According to r2SCAN+U, trigonal YNiPuO6 (P-31c) has a magnitude of the Ni spin magnetic moment with spin-orbit coupling of 1.67 Bohr magnetons and a magnitude of the Pu spin magnetic moment with spin-orbit coupling of 1.15 Bohr magnetons.

According to r2SCAN meta-GGA, orthorhombic Ta5Mn (Cmmm) has a magnitude of the Mn spin magnetic moment with spin-orbit coupling of 2.88 Bohr magnetons.

According to r2SCAN meta-GGA, tetragonal FePd2Pt9 (P4/mmm) has a magnitude of the Fe spin magnetic moment with spin-orbit coupling of 3.55 Bohr magnetons.

According to r2SCAN meta-GGA, rhombohedral Sr4Ce3PuN8 (R-3m) has a magnitude of the Pu spin magnetic moment with spin-orbit coupling of 3.46 Bohr magnetons and a total spin moment (SOC included) of 3.83 μB per formula unit.

According to r2SCAN+rVV10, K4PaPu3S8 (R-3m) has a magnitude of the Pa spin magnetic moment with spin-orbit coupling of 0.93 Bohr magnetons, a magnitude of the Pu spin magnetic moment with spin-orbit coupling of 4.72 Bohr magnetons and a total spin moment (SOC included) of 16.46 μB per formula unit.

At the r2SCAN+rVV10 level, rhombohedral K4U3HfS8 (R-3m) shows a magnitude of the U spin magnetic moment with spin-orbit coupling of 2.34 Bohr magnetons and a magnitude of the Hf spin magnetic moment with spin-orbit coupling of 0.23 Bohr magnetons.

At the r2SCAN meta-GGA level, monoclinic Na3HfV2Se6 (C2/m) shows a magnitude of the V spin magnetic moment with spin-orbit coupling of 2.15 Bohr magnetons.

At the r2SCAN meta-GGA level, orthorhombic LiCeSn2 (Cmcm) shows a magnitude of the Ce spin magnetic moment with spin-orbit coupling of 1.07 Bohr magnetons.